Calculated properties

DFT (PBEsol) predicts that ordered Si0.5Ge0.5 (#8) has a lattice constant a of 13.03 Å, a lattice constant b of 3.932 Å, a lattice constant c of 6.803 Å, a density of 3.899 g/cm³, a mean distance to the nearest neighbour of 2.388 Å and a β of the conventional cell of 100.0 °. DFT (PBEsol) gives Al2Ga2InP6Y (#8) (-2.4% isotropic strain within the (010) plane) a lattice constant a of 14.55 Å, a lattice constant b of 4.056 Å, a lattice constant c of 9.329 Å, a density of 3.672 g/cm³, a mean distance to the nearest neighbour of 2.368 Å and a shortest distance from Al to its first shell of neighbours of 2.308 Å. DFT (PBE) gives BaO3Re (#221) (+1.5% isotropic strain within the (111) plane) a lattice constant a of 4.070 Å, a density of 9.155 g/cm³, a mean distance to the nearest neighbour of 2.198 Å, a shortest distance from Re to its first shell of neighbours of 2.035 Å, a longest distance from Re to its first shell of neighbours of 2.035 Å and a strain normal to the (111) plane of -1.325 %. DFT (PBE) predicts that ordered InP0.5As0.5 (#115) (+1.5% isotropic strain within the (001) plane) has a lattice constant a of 4.356 Å, a lattice constant c of 5.971 Å, a density of 4.918 g/cm³, a mean distance to the nearest neighbour of 2.626 Å, a shortest distance from In to its first shell of neighbours of 2.611 Å and a longest distance from In to its first shell of neighbours of 2.670 Å.